DFT results

Si_As (6-fold site) in orthorhombic SrCaZnAs2 [Cmc21] (1/12 substitution) was studied in r²SCAN, where its length of lattice vector a equals 4.286 Å, its lattice constant b equals 16.61 Å, its length of lattice vector c equals 7.047 Å, its mean distance between the dopant and its 2 nearest neighbours equals 2.442 Å and its atomic volume change ΔΩ/Ω0 equals -0.028 %.